We ran PBEsol+SOC on MnPtS<sub>4</sub> in C2/m and found that its calculated band gap is 0.00 eV.